Calculated properties

EV93 gives the (001) facet of BaCuGa2 (Cmcm) (3.5 Å thick film) a near-Fermi-level density of states (DOS, window half-width ≈ 0.2 eV) of 0.945 states/eV per atom.
r²SCAN gives the (110) facet of Hf5Mn4Ru (P4/mmm) (8.9 Å thick film) a near-Fermi-level density of states (DOS, window half-width ≈ 0.2 eV) of 0.848 states/eV per atom, a DOS spin polarization near EF of -22.78 % and a highest spin moment of any atom of 3.569 μB.
r2SCAN+SOC predicts that RhCu5 (R32) has a near-Fermi-level density of states (DOS, window half-width ≈ 0.2 eV) of 0.433 states/eV per atom.
r2SCAN+D3(BJ) gives a 2D form of Ti3Te2 (I4/mmm) (2 ML) a near-Fermi-level density of states (DOS, window half-width ≈ 0.2 eV) of 0.750 states/eV per atom.
HSE06 gives the (110) facet of Co3Cu2Al8 (Cmmm) (13.1 Å thick film) a near-Fermi-level density of states (DOS, window half-width ≈ 0.2 eV) of 0.308 states/eV per atom.
PBEsol gives the (11-20) facet of Ti2CuAl4 (R3m) (4.2 Å thick film) (remark: doubtful: the cells may differ in a second way, such as a distortion that only some of them made, so their differences needn't come from the stated change) a near-Fermi-level density of states (DOS, window half-width ≈ 0.2 eV) of 1.020 states/eV per atom.
r2SCAN+SOC predicts that CaYAuGe (F-43m) has a near-Fermi-level density of states (DOS, window half-width ≈ 0.2 eV) of 0.266 states/eV per atom and a ⟨vF⟩ of 4.494 10⁵ m/s.
PBEsol gives the (010) facet of Mg2Y3Au3In (Amm2) (19.5 Å thick film) a near-Fermi-level density of states (DOS, window half-width ≈ 0.2 eV) of 0.786 states/eV per atom.
PBEsol predicts that the (100) surface of Sc4Ru3Fe (I4/mmm) (11.2 Å film) has a near-Fermi-level density of states (DOS, window half-width ≈ 0.2 eV) of 1.104 states/eV per atom and a highest spin moment of any atom of 2.397 μB.
HSE12s predicts that a (100) film of SrRhZn (about 9 Å thick (on the ordered crystal's own axes), with Co for the outermost Rh) (remark: doubtful) has a near-Fermi-level density of states (DOS, window half-width ≈ 0.2 eV) of 0.622 states/eV per atom.
HISS predicts that the (11-20) facet of La2Ni2GeSi (P-6m2) (6.1 Å thick film) has a near-Fermi-level density of states (DOS, window half-width ≈ 0.2 eV) of 0.677 states/eV per atom.
PBEsol predicts that the (110) facet of RhAg3Zn4 (P4/mmm) (8.6 Å thick film) (remark: doubtful) has a near-Fermi-level density of states (DOS, window half-width ≈ 0.2 eV) of 0.440 states/eV per atom.
BEEF-vdW gives the (110) surface of Pd4Au3 (Immm) (11.4 Å film) a near-Fermi-level density of states (DOS, window half-width ≈ 0.2 eV) of 1.294 states/eV per atom.
HSE06 predicts that the (110) surface of In6GaBi2 (C2/m) (9.3 Å film) has a near-Fermi-level density of states (DOS, window half-width ≈ 0.2 eV) of 0.367 states/eV per atom.
WC gives the (100) facet of Mg8Bi (I4/mmm) (4.9 Å thick film) (remark: doubtful) a near-Fermi-level density of states (DOS, window half-width ≈ 0.2 eV) of 0.628 states/eV per atom.
r2SCAN+rVV10 predicts that the (010) facet of ScNb2B4 (Immm) (8.4 Å thick film) has a near-Fermi-level density of states (DOS, window half-width ≈ 0.2 eV) of 0.600 states/eV per atom.